We ran RPBE on the (01-18) surface of HfTi3C3N in R3m (remark: on the second side of (01−18), N next to Hf, H to C) and found that its E_ads(dissociated NH3, adjacent fragments, RPBE) is -0.57 eV.